Computed values

## beta-LiPb (space group Pm-3m), (110)-oriented surface, 7.4 Å thick film
revPBE results
remark: doubtful: it includes the strain energy of another functional's geometry
surface energy: 0.34 J/m²

## LaPd2Ge2 (space group I4/mmm), (100) surface, 6.5 Å film
PBE results
remark: doubtful: it includes the strain energy of another functional's geometry
surface energy: 1.19 J/m²

## delta-HfN, (001)-oriented surface, 6.8 Å thick film
PBE results
remark: doubtful: it includes the strain energy of another functional's geometry
surface energy: 1.41 J/m²

## PbCdSTe (space group R3m), (11-20)-oriented surface, 6.4 Å thick film
PBE results
surface energy: 0.13 J/m²

## BaNi2As2 (space group C2/m), (001)-oriented surface, 3.9 Å thick film
PBE results
remark: doubtful: it includes the strain energy of another functional's geometry
surface energy: 0.60 J/m²

## NiAs-type PtSb (space group P63/mmc), (10-10) surface, 14.6 Å film
PBE results
surface energy: 0.56 J/m²

## Cu2Sb-type MnAlGe, (100)-oriented surface, 3.8 Å thick film
r²SCAN results
remark: doubtful: it includes the strain energy of another functional's geometry
surface energy: 1.28 J/m²

## B2 RuAl (space group Pm-3m), (110)-oriented surface, 10.6 Å thick film
LDA results
remark: doubtful: it includes the strain energy of another functional's geometry
surface energy: 2.68 J/m²

## rock-salt TiN (space group Fm-3m), (110) surface, 8.9 Å film
PET-OMAD-S (machine-learned potential) results
surface energy: 3.02 J/m²

## wurtzite GaP (space group P63mc), (10-10) surface, 13.3 Å film
revPBE results
remark: doubtful: it includes the strain energy of another functional's geometry
surface energy: 0.55 J/m²
observed: GaP (F-43m): surface energy 2 J/m² (single crystal, (111) face, indentation bend fracture)

## ordered Ga0.25Al0.75As (space group Cm), (010)-oriented surface, 8.0 Å thick film
LDA results
surface energy: 0.79 J/m²

## hexagonal close-packed Tc, (0001)-oriented surface, 4.4 Å thick film
revPBE results
remark: doubtful: it includes the strain energy of another functional's geometry
surface energy: 2.11 J/m²

## ScCdInO4 (space group R3m), (11-20)-oriented surface, 5.1 Å thick film
SevenNet-l3i5+D3(BJ) (machine-learned potential) results
surface energy: 1.24 J/m²

## CoZnAsBr (space group R3m), (11-20)-oriented surface, 5.3 Å thick film
LDA results
surface energy: 0.47 J/m²

## Hf2NbN3 (space group Immm), (001)-oriented surface, 14.2 Å thick film
PBE results
remark: doubtful: it includes the strain energy of another functional's geometry
surface energy: 2.72 J/m²

## 2H-AlN, (10-10)-oriented surface, 16.2 Å thick film
MEAM (force field) results
surface energy: 1.61 J/m²